ordered TlGaS1.5Te0.5 (space group No. 156), at 1 gigapascals by r2SCAN+D3(BJ) (remark: without LO-TO splitting) → highest-frequency Γ mode without LO–TO splitting 284 cm⁻¹
LiRhS2 (space group No. 164), under +1.5% shear between [0001] and [1-100] by r2SCAN meta-GGA (remark: without LO-TO splitting) → highest-frequency Γ mode without LO–TO splitting 325 cm⁻¹
CuPt2NiAl4 (space group No. 65) by PET-OMat-S (machine-learned potential) (remark: doubtful: it relaxed to a cell whose proportions differ from the given one's by over 8%; without LO-TO splitting) → highest-frequency Γ mode without LO–TO splitting 357 cm⁻¹
CsGeSe3 (space group No. 2) by r2SCAN meta-GGA (remark: without LO-TO splitting) → highest-frequency Γ mode without LO–TO splitting 315 cm⁻¹
Ga3PAs2 (space group I-4m2), -1.2% biaxial strain in the (001) plane by DFT (PBEsol) (remark: without LO-TO splitting) → highest-frequency Γ mode without LO–TO splitting 354 cm⁻¹
Rb2MgH4 (space group No. 139) by DFT (PBEsol) (remark: without LO-TO splitting) → highest-frequency Γ mode without LO–TO splitting 1054 cm⁻¹
Mg2RuGa3 (space group No. 166), biaxially strained by -3% in the (0001) plane, cell otherwise fixed by HSE06 hybrid DFT (remark: without LO-TO splitting) → highest-frequency Γ mode without LO–TO splitting 352 cm⁻¹
CaMgGe (space group No. 129) by DFT (PBEsol) (remark: without LO-TO splitting) → highest-frequency Γ mode without LO–TO splitting 285 cm⁻¹
ordered CaMgAu2Al0.5Ga0.5 (space group No. 21), (010)-plane biaxial strain: -4.5% by r2SCAN meta-GGA (remark: without LO-TO splitting) → highest-frequency Γ mode without LO–TO splitting 359 cm⁻¹
Ca122 (CaFe2As2) (space group No. 164) by DFT (PBEsol) (remark: not the ground state; without LO-TO splitting) → highest-frequency Γ mode without LO–TO splitting 311 cm⁻¹
TiFeNiAl (space group F-43m) by r2SCAN meta-GGA (remark: without LO-TO splitting) → highest-frequency Γ mode without LO–TO splitting 342 cm⁻¹
Ga2PbBr6 (space group R3), -4.5% biaxial strain in the (0001) plane by rVV10 (remark: without LO-TO splitting) → highest-frequency Γ mode without LO–TO splitting 292 cm⁻¹
Cs3F2Br (space group P-3m1), -1.5% biaxial strain in the (10-10) plane by r2SCAN meta-GGA (remark: without LO-TO splitting) → highest-frequency Γ mode without LO–TO splitting 200 cm⁻¹
Ti2Pd2NiCuZn2 (space group No. 115) by DFT (PBEsol) (remark: without LO-TO splitting) → highest-frequency Γ mode without LO–TO splitting 254 cm⁻¹
SrLaCo2N2 (space group No. 115), fixed SrLaRh2N2 cell by HSE06 hybrid DFT (remark: without LO-TO splitting) → highest-frequency Γ mode without LO–TO splitting 538 cm⁻¹
BeZnPb2As4 (space group No. 121) by DFT (PBEsol) (remark: without LO-TO splitting) → highest-frequency Γ mode without LO–TO splitting 485 cm⁻¹